Simulation summary

Calculations on B2 Co2 Nb1 in No. 36 with GGA-PBEsol yield an energy of formation of -0.59 eV/atom.
With GGA-PBEsol, we obtain for Ba2 Sb4 Sn2 Sr1 in No. 12 an energy of formation of -0.70 eV/atom.
Calculations on Os1 Ru3 Se4 Te4 in No. 12 with vdW-DF-cx (remark: doubtful: it includes the strain energy of another functional's geometry) yield an energy of formation of -0.14 eV/atom.
Calculations on Ag2 Cu3 Pt1 in No. 160 with r²SCAN yield an energy of formation of 0.05 eV/atom.
Calculations on Hf3TiNi4Ga2Bi2 in C2 with r²SCAN yield an energy of formation of -0.52 eV/atom.
Calculations on As1 Na3 Sb2 Sr3 in No. 189 with WC (remark: doubtful: it includes the strain energy of another functional's geometry) yield an energy of formation of -0.93 eV/atom.
Calculations on ZnCd3Te4 in P1 with r²SCAN (remark: doubtful: it includes the strain energy of another functional's geometry) yield an energy of formation of -0.43 eV/atom.
With LDA, we obtain for Ti3Mn5 in Im-3m (remark: doubtful: it includes the strain energy of another functional's geometry) an energy of formation of -0.24 eV/atom.
With AM05, we obtain for F10 Ga2 Ge1 Pb1 in No. 5 (remark: doubtful: it includes the strain energy of another functional's geometry) an energy of formation of -2.54 eV/atom.
Calculations on HfTiSnSe6 in Cm with rev-vdW-DF2 yield an energy of formation of -0.90 eV/atom.
With PET-OMAD-S (machine-learned potential), we obtain for Hg2 Mg1 S1 Se5 Zn3 in No. 8 an energy of formation of -0.60 eV/atom.
Calculations on Hg3 La2 Pd4 Zn1 in No. 21 with BEEF-vdW yield an energy of formation of -0.45 eV/atom.
With LDA, we obtain for SnGeCSi5 in P222 an energy of formation of 0.30 eV/atom.
With PET-OMat-S (machine-learned potential), we obtain for Cd1 Hg4 Mg3 Se8 in No. 5 (remark: doubtful: it relaxed to a cell whose proportions differ from the given one's by over 8%) an energy of formation of -0.59 eV/atom.
Calculations on GaBAl3N5 in Cm with MS-B86bl yield an energy of formation of -0.93 eV/atom.
With HSE06, we obtain for Sn1 Te1 in No. 194 (remark: doubtful: it includes the strain energy of another functional's geometry) an energy of formation of -0.20 eV/atom. Experimentally, Sn1 Te1 (Fm-3m) has a formation enthalpy of -60.7 kJ/mol (298 K).
Calculations on Co1 Fe2 Mn1 Pt2 in No. 99 with rMS-RPBEl (remark: doubtful: it includes the strain energy of another functional's geometry) yield an energy of formation of -0.08 eV/atom.
With HSE06, we obtain for RhNi2Al3 in P4/mmm (remark: doubtful: it includes the strain energy of another functional's geometry) an energy of formation of -0.92 eV/atom.
Calculations on Mg1 O3 Zn2 in No. 164 with HSE06 yield an energy of formation of -1.87 eV/atom.
Calculations on C2 Ti1 V2 in No. 71 with MS-PBEl (remark: doubtful: it includes the strain energy of another functional's geometry) yield an energy of formation of -0.67 eV/atom.
Calculations on Bi1 Br2 Cd1 Cl4 Rb1 in No. 5 with PET-OMAD-S (machine-learned potential) yield an energy of formation of -1.25 eV/atom.
With r²SCAN, we obtain for Ge3 Mo2 Si1 Ta4 Zr2 in No. 5 an energy of formation of -0.39 eV/atom.
Calculations on Au6 Ni1 Pd1 in No. 139 with r²SCAN yield an energy of formation of 0.01 eV/atom.
Calculations on Al3B2P5 in Imm2 with r²SCAN yield an energy of formation of -0.44 eV/atom.